According to DFT (PBEsol), In4P3As (P3m1) (remark: without LO-TO splitting) has a top optical phonon of 326 cm-1.

At the r2SCAN meta-GGA level, tilasite (CaMgAsO4F) (under 8 GPa) (remark: without LO-TO splitting) shows a top optical phonon of 902 cm-1.

According to r2SCAN meta-GGA, Zr2Ta2SiGe (Imma) (+1% (001) biaxial strain) (remark: without LO-TO splitting) has a top optical phonon of 343 cm-1.

According to PET-OMAD-S (machine-learned potential), YPt4CuGa2 (P4/mmm) (remark: without LO-TO splitting) has a top optical phonon of 227 cm-1.

At the SevenNet-0 (machine-learned potential) level, Al2ZnGeO6 (R3) (remark: without LO-TO splitting) shows a top optical phonon of 697 cm-1.

According to DFT (PBEsol), Y2InP (R-3m) (remark: without LO-TO splitting) has a top optical phonon of 294 cm-1.

At the DFT (PBEsol) level, KRbNaInF6 (F-43m) (remark: without LO-TO splitting) shows a top optical phonon of 512 cm-1.

At the DFT (PBEsol) level, TaB2 (R-3m) (remark: without LO-TO splitting) shows a top optical phonon of 724 cm-1.

At the DFT (PBEsol) level, InGa3AsSb3 (R3m) (-4.5% (0001) biaxial strain) (remark: without LO-TO splitting) shows a top optical phonon of 252 cm-1.

According to DFT (PBEsol), AgAuCdSiS4 (I-4) (remark: without LO-TO splitting) has a top optical phonon of 486 cm-1.

At the r2SCAN meta-GGA level, In2SbGaAlAs5 (Cm) (+4.5% uniaxial deformation along [001], cell otherwise fixed) (remark: without LO-TO splitting) shows a top optical phonon of 331 cm-1.

At the DFT (PBEsol) level, TaRu3Ge2 (P4/mmm) (+0.8% uniaxial strain parallel to [001]) (remark: without LO-TO splitting) shows a top optical phonon of 255 cm-1.